First-principles data

Co4PtPdNi2 in Cmmm, at 10 GPa / MVS / density of states N(E) averaged over approximately E_F ± 0.2 eV: 0.987 states/eV per atom / spin polarisation near the Fermi level: -74.78 % / largest local magnetic moment (spin contribution): 1.986 μ_B
Ni5GaP (nickel gallium phosphide) in No. 123 / LDA (VWN) / density of states N(E) averaged over approximately E_F ± 0.2 eV: 0.180 states/eV per atom
NiSiP2 in No. 115 / GAM / density of states N(E) averaged over approximately E_F ± 0.2 eV: 0.419 states/eV per atom / average v_F: 4.639 10⁵ m/s / Voigt–Reuss–Hill shear modulus: 51.49 GPa / Hill Young's modulus E_H: 133.5 GPa / elastic stiffness c11: 174.0 GPa / elastic stiffness c12: 50.46 GPa
SrAuAl2Ge (strontium gold aluminum germanide) in No. 107, under 1 GPa pressure / DFT-r2SCAN / density of states N(E) averaged over approximately E_F ± 0.2 eV: 0.236 states/eV per atom
Mg2Y3 intermetallic in No. 123 / revTPSS / density of states N(E) averaged over approximately E_F ± 0.2 eV: 1.331 states/eV per atom
Mn2S3 (manganese sulfide) in No. 167, -1.5% equibiaxial strain in (0001) / v2-sregTM / density of states N(E) averaged over approximately E_F ± 0.2 eV: 0.459 states/eV per atom / largest local magnetic moment (spin contribution): 2.262 μ_B
Fe3GaN (iron gallium nitride) in No. 63, +1.5% equibiaxial strain in (001) / DFT-PBEsol / density of states N(E) averaged over approximately E_F ± 0.2 eV: 0.851 states/eV per atom / spin polarisation near the Fermi level: -55.34 % / largest local magnetic moment (spin contribution): 1.804 μ_B / E(ε) − E(0): 4.378 meV atom⁻¹ / mean in-plane stress σ_∥ (positive = tensile): 4.304 GPa
FeAu7 in Fm-3m / DFT-PBEsol / density of states N(E) averaged over approximately E_F ± 0.2 eV: 1.002 states/eV per atom / spin polarisation near the Fermi level: -67.92 % / largest local magnetic moment (spin contribution): 2.993 μ_B
Mn2Co3Al in Cmmm / optPBE-vdW / density of states N(E) averaged over approximately E_F ± 0.2 eV: 0.434 states/eV per atom / spin polarisation near the Fermi level: 88.63 % / largest local magnetic moment (spin contribution): 2.654 μ_B
Mg2NbO3 in P-3m1, on the lattice of Mg2VO3 / DFT (LDA) / density of states N(E) averaged over approximately E_F ± 0.2 eV: 0.157 states/eV per atom
IrCo2RuSi4 (iridium cobalt ruthenium silicide) in No. 47 / LDA (VWN) / density of states N(E) averaged over approximately E_F ± 0.2 eV: 0.456 states/eV per atom
δ-AuSn in P63/mmc, +1.5% uniaxial strain along [0001] / DFT-HSE06 / density of states N(E) averaged over approximately E_F ± 0.2 eV: 0.299 states/eV per atom / average v_F: 12.95 10⁵ m/s
Ni3Te4 (nickel telluride) in No. 166 / vdW-DF2 / density of states N(E) averaged over approximately E_F ± 0.2 eV: 0.641 states/eV per atom
D022 VAl3 in I4/mmm / DFT-r2SCAN / density of states N(E) averaged over approximately E_F ± 0.2 eV: 0.214 states/eV per atom / average v_F: 2.033 10⁵ m/s
ZrFe2Sb (zirconium iron antimonide) in No. 194 / AM05 (remark: not the ground state) / density of states N(E) averaged over approximately E_F ± 0.2 eV: 0.892 states/eV per atom / spin polarisation near the Fermi level: -24.33 % / largest local magnetic moment (spin contribution): 1.233 μ_B
Hf2NbMo3 in R-3m, +1% biaxial strain in the (0001) plane / PBEsol+D3(BJ) / density of states N(E) averaged over approximately E_F ± 0.2 eV: 0.584 states/eV per atom / E(ε) − E(0): 3.652 meV atom⁻¹ / mean in-plane stress σ_∥ (positive = tensile): 3.329 GPa
Pb2FeMoO6 (lead iron molybdenum oxide) in No. 225, at the lattice parameters of Ba2FeMoO6 / mBEEF / density of states N(E) averaged over approximately E_F ± 0.2 eV: 0.216 states/eV per atom / spin polarisation near the Fermi level: -100 % / largest local magnetic moment (spin contribution): 3.941 μ_B
Co2FeSi in Fm-3m / DFT-PBEsol (remark: doubtful: the average over energy may be far from the value at the Fermi level itself, and can even change the other way) / density of states N(E) averaged over approximately E_F ± 0.2 eV: 1.262 states/eV per atom
Ga4S3Se2Te in No. 8 / rev-vdW-DF2 / density of states N(E) averaged over approximately E_F ± 0.2 eV: 0.168 states/eV per atom
MoRu3 in Pmm2, -1% uniaxial strain along [010] / DFT-PBEsol / density of states N(E) averaged over approximately E_F ± 0.2 eV: 0.889 states/eV per atom / average v_F: 4.613 10⁵ m/s / E(ε) − E(0): 2.469 meV atom⁻¹ / stress along the uniaxial loading direction (positive for tension): -5.609 GPa
Mg3Sn5 intermetallic in No. 47 / DFT-r2SCAN (remark: doubtful) / density of states N(E) averaged over approximately E_F ± 0.2 eV: 0.430 states/eV per atom
ScRhCoGe (scandium rhodium cobalt germanide) in No. 216, under 15 GPa pressure / LAK / density of states N(E) averaged over approximately E_F ± 0.2 eV: 0.276 states/eV per atom / average v_F: 5.266 10⁵ m/s / spin polarisation near the Fermi level: 85.60 % / largest local magnetic moment (spin contribution): 1.264 μ_B
TiNi2Si6 in P-3m1, -1% biaxial strain in the (0001) plane / DFT-PBEsol / density of states N(E) averaged over approximately E_F ± 0.2 eV: 0.391 states/eV per atom / E(ε) − E(0): 2.967 meV atom⁻¹ / mean in-plane stress σ_∥ (positive = tensile): -3.243 GPa
CoRu2Sb (cobalt ruthenium antimonide) in No. 225 / rVV10 / density of states N(E) averaged over approximately E_F ± 0.2 eV: 1.078 states/eV per atom / average v_F: 2.122 10⁵ m/s / spin polarisation near the Fermi level: -19.63 % / largest local magnetic moment (spin contribution): 1.772 μ_B / MAE per atom (> 0 for easy axis): 0.000 meV atom⁻¹ / uniaxial magnetocrystalline anisotropy constant K_u (positive for easy axis): 0.000 MJ/m³